Computed values

Formula, Symmetry, System, Theory, Remark, m_e* [m_0]
AgCl₅Li₄, "R-3m, No. 166", -, r²SCAN+D3(BJ), -, 0.78
Cd₂In₂O₅, "P-3m1, No. 164", -, RPBE+D3, -, 0.17
CaSrSn2O6, P4/mmm, -, LAK, -, 0.25
In2Ge4O11, P-1, -, r²SCAN+rVV10, -, 0.33
SeSiSr₃, "P3m1, No. 156", 4 GPa, GGA-PBE, -, 0.28
Ge₃N₈Sn₃, "R-3m, No. 166", -, PBE+D3(BJ), -, 0.13
Al₃La₂O₉Y, "P-3m1, No. 164", -, DFT-LDA, -, 0.52
Cl₂V, "C2/m, No. 12", -3% equibiaxial strain in (001), PBE+D3(BJ), doubtful, 1.59
Cs3Rb2Br2I3, I4/mmm, +0.8% uniaxial strain along [001], GGA-PBEsol, -, 0.36
GeSi₄, "C2/m, No. 12", +3% [010] uniaxial strain, GGA-PBE, -, 0.31
MoS₂Se₂W, "P-6m2, No. 187", -0.5% [1-100] uniaxial strain, GGA-PBE, -, 0.64
Ba₃O₉Ti₂Zr, "Pmm2, No. 25", "+2.25% shear, axes [100] and [010]", GGA-PBE, -, 0.76